First-principles data

HSE06 with spin-orbit coupling gives Ba3In2Sb4 (Pnnm) an excess of the least direct gap over the band gap by HSE06 with spin-orbit coupling of 0.00 eV and a narrowing of HSE06's band gap by spin-orbit coupling of 0.20 eV. HSE06 with spin-orbit coupling predicts that Cu2BeSiTe4 (#82) has an excess of the least direct gap over the band gap by HSE06 with spin-orbit coupling of 0.33 eV and a narrowing of HSE06's band gap by spin-orbit coupling of 0.20 eV. HSE06 with spin-orbit coupling gives ScSbS3 (P21/m) an excess of the least direct gap over the band gap by HSE06 with spin-orbit coupling of 0.38 eV and a narrowing of HSE06's band gap by spin-orbit coupling of 0.02 eV. HSE06 with spin-orbit coupling gives CeTi2O6 (#15) an excess of the least direct gap over the band gap by HSE06 with spin-orbit coupling of 0.00 eV and a narrowing of HSE06's band gap by spin-orbit coupling of 0.12 eV. HSE06 with spin-orbit coupling gives InSiTe3 (#162) an excess of the least direct gap over the band gap by HSE06 with spin-orbit coupling of 0.38 eV and a narrowing of HSE06's band gap by spin-orbit coupling of 0.15 eV. HSE06 with spin-orbit coupling gives Ca5Al2Sb6 (#55) an excess of the least direct gap over the band gap by HSE06 with spin-orbit coupling of 0.00 eV and a narrowing of HSE06's band gap by spin-orbit coupling of 0.08 eV. HSE06 with spin-orbit coupling gives Bi2O2(TeO3) (#39) an excess of the least direct gap over the band gap by HSE06 with spin-orbit coupling of 0.00 eV and a narrowing of HSE06's band gap by spin-orbit coupling of 0.08 eV. HSE06 with spin-orbit coupling gives Tl2PbHfSe4 (C2/c) an excess of the least direct gap over the band gap by HSE06 with spin-orbit coupling of 1.06 eV and a narrowing of HSE06's band gap by spin-orbit coupling of 0.28 eV. HSE06 with spin-orbit coupling predicts that tellurium pentoxide (#4) has an excess of the least direct gap over the band gap by HSE06 with spin-orbit coupling of 0.20 eV and a narrowing of HSE06's band gap by spin-orbit coupling of 0.01 eV. HSE06 with spin-orbit coupling gives Sr2HfS4 (#61) an excess of the least direct gap over the band gap by HSE06 with spin-orbit coupling of 0.00 eV and a narrowing of HSE06's band gap by spin-orbit coupling of 0.05 eV. HSE06 with spin-orbit coupling predicts that AsS (Pbcn) has an excess of the least direct gap over the band gap by HSE06 with spin-orbit coupling of 0.00 eV and a narrowing of HSE06's band gap by spin-orbit coupling of 0.01 eV. HSE06 with spin-orbit coupling predicts that NaSn3P3 (#26) has an excess of the least direct gap over the band gap by HSE06 with spin-orbit coupling of 0.25 eV and a narrowing of HSE06's band gap by spin-orbit coupling of 0.00 eV. HSE06 with spin-orbit coupling predicts that Sr3PdAs2 (#62) has an excess of the least direct gap over the band gap by HSE06 with spin-orbit coupling of 0.00 eV and a narrowing of HSE06's band gap by spin-orbit coupling of 0.00 eV. HSE06 with spin-orbit coupling predicts that BaGa2I6 (P42/m) has an excess of the least direct gap over the band gap by HSE06 with spin-orbit coupling of 0.05 eV and a narrowing of HSE06's band gap by spin-orbit coupling of 0.11 eV. HSE06 with spin-orbit coupling gives β-CsBiS2 (P21/c) an excess of the least direct gap over the band gap by HSE06 with spin-orbit coupling of 0.18 eV and a narrowing of HSE06's band gap by spin-orbit coupling of 0.25 eV. HSE06 with spin-orbit coupling gives Ca2SbH (P4/nmm) an excess of the least direct gap over the band gap by HSE06 with spin-orbit coupling of 0.86 eV and a narrowing of HSE06's band gap by spin-orbit coupling of 0.09 eV.